Calculated properties

La2NBi (P4/nmm, no. 129) by optPBE-vdW -> average volume per atom 28.1 A^3/atom
IrCo3Ti2 (R-3m, no. 166), [11-20], [0001] shear strain component = +1.12% by r2SCAN -> average nearest-neighbor distance 2.492 Å, minimum first-shell coordination distance d_min of Ti 2.749 Å, longest Ti bond length in the first coordination shell 2.936 Å
InAu6Sr2 (Fm-3m, no. 225), at p = 0.5 GPa by r2SCAN-L -> average volume per atom 24.3 A^3/atom
Ni3CoSi2 (P-6m2, no. 187) by PET-OMat-S (machine-learned potential) -> average volume per atom 10.9 A^3/atom
C10H6Br2N2O4 (P-1), at 2 GPa by HSE06+D3 -> calculated energy gap 2.30 eV
Fe2ZrSb (P6_3/mmc, no. 194) by r2SCAN (remark: not the ground state) -> average volume per atom 16.9 A^3/atom
Pt7In3 (C2/m), -0.8% uniaxial strain along [010] by PBEsol -> electronic DOS in a window of about ±0.2 eV centered on the Fermi energy 0.552 states/eV per atom, strain energy per atom 0.410 meV/atom, axial stress under uniaxial loading (tensile positive) -1.011 GPa
B6NP5 (Pmm2), +1.5% biaxial strain in the (001) plane by PBEsol -> hole eff. mass (directional harmonic avg.) 0.296 m0, median optical transition energy 6.025 eV, strain energy per atom 5.794 meV/atom, mean biaxial stress (tension positive) 5.867 GPa
SbGaO2Se (P4mm) by r2SCAN0 -> calculated minimum direct energy gap 3.677 eV, median optical transition energy 6.708 eV
GaBNSb (P3m1, no. 156), at p = 1.5 GPa by r2SCAN+rVV10 -> electronic DOS in a window of about ±0.4 eV centered on the Fermi energy 0.136 states/eV per atom
Ni2TiZrSi2 (P-4m2, no. 115), at the lattice parameters of ZrTiPt2Si2 by r2SCAN -> single-crystal elastic constant C13 34.51 GPa, single-crystal elastic constant C33 149.1 GPa, single-crystal elastic constant C44 63.49 GPa, isotropic Poisson ratio (VRH) 0.170, longitudinal wave speed c_L in a polycrystal 5.674 km s⁻¹, transverse wave speed c_T in a polycrystalline solid 3.578 km s⁻¹
Pd5PtCo (R3m, no. 160) by EAM (force field) -> lowest zone-centre optic mode frequency (negative when imaginary) 38.10 cm⁻¹
ScHOSe (P21/m), on the lattice of LuHOSe by EV93 -> calculated minimum direct energy gap 2.021 eV
zinc selenogallate (Fd-3m, no. 227), uniaxial strain ε = -1.5% along [110] by r2SCAN0 -> calculated energy gap 2.26 eV [measured: unstrained ZnGa2Se4 (phase not stated): band gap 2.2 eV (298 K, approximate value)]
Ga2InAlPSb3 (P1, no. 1), P1-type order, 83% pairs of dissimilar atoms by PBE0 (remark: doubtful: it includes the strain energy of another functional's geometry) -> energy difference ΔE with respect to the Pm ordered configuration -4.581 meV/atom
SrCr2V2O8 (P1) by PBE+U -> average volume per atom 13.0 A^3/atom
ScZr3Cu4 (I4/mmm), I4/mmm order with 42% unlike pairs by r2SCAN -> D_calc 6.917 g/cm^3, average nearest-neighbor distance 2.807 Å, lattice parameter along the a axis 4.618 Å, c 25.79 Å
Bi2Mg7 (P-31m, no. 162), at the lattice parameters of In7Bi2 by HLE17 (remark: doubtful) -> electronic DOS in a window of about ±0.2 eV centered on the Fermi energy 0.648 states/eV per atom
Mn2CaCs2Te4 (C2/m, no. 12), biaxial ε_∥ = +1.6%, (010) plane by r2SCAN -> total magnetic moment per atom 0.00 Bohr magnetons per atom
PtFe2B2 (P4/mbm, no. 127) by LDA -> lowest zone-centre optic mode frequency (negative when imaginary) -38.46 cm⁻¹
SnV7 (I4/mmm, no. 139) by HSE06 -> electronic DOS in a window of about ±0.2 eV centered on the Fermi energy 0.818 states/eV per atom, VRH shear modulus G 42.07 GPa, modulus of elasticity (Hill average) 117.8 GPa, single-crystal elastic constant C11 294.3 GPa, single-crystal elastic constant C12 144.1 GPa, single-crystal elastic constant C13 146.7 GPa
Ag3Co2 (R-3m, no. 166) by r2SCAN -> ΔH_f 0.35 eV per atom
Ga2CuSc (Cmcm, no. 63) by WC -> electronic DOS in a window of about ±0.2 eV centered on the Fermi energy 0.436 states/eV per atom
Ga4In3P6As (R3m, no. 160), biaxial ε_∥ = +1%, (0001) plane by HSE06 -> out-of-plane strain normal to (0001) -0.477 %
lithium aluminum disulfide (I-42d, no. 122) by LDA -> ΔH_f -1.45 eV per atom
Zr2WGe6 (C222) by PBEsol -> electronic DOS in a window of about ±0.2 eV centered on the Fermi energy 0.265 states/eV per atom, VRH shear modulus G 105.5 GPa, modulus of elasticity (Hill average) 254.2 GPa, isotropic Poisson ratio (VRH) 0.204, longitudinal wave speed c_L in a polycrystal 5.642 km s⁻¹, transverse wave speed c_T in a polycrystalline solid 3.439 km s⁻¹
niobium(II) sulfide (Fm-3m, no. 225) by PBEsol -> B_0 180 GPa
Sn3S (Pmm2), +3% biaxial strain in the (001) plane, other dimensions held by HSE06 (remark: doubtful: the k-mesh, or the interpolation on it, may be too coarse) -> electronic DOS in a window of about ±0.2 eV centered on the Fermi energy 0.299 states/eV per atom, average Fermi velocity 9.942 10⁵ m/s
C8H6N2O2Se4 (P-1, no. 2), biaxial ε_∥ = -0.8%, (100) plane by LDA -> calculated energy gap 0.62 eV
CdCo6Mn5 (Cmmm, no. 65) by SevenNet-l3i5 (machine-learned potential) -> lowest zone-centre optic mode frequency (negative when imaginary) 27.80 cm⁻¹
Y2Co5P2 (P4/mmm) by PBEsol -> average volume per atom 13.5 A^3/atom
Ag3GeF7 (R3m, no. 160), uniaxial strain ε = -3% along [11-20] by GW (G0W0@HSE06) -> calculated minimum direct energy gap 4.023 eV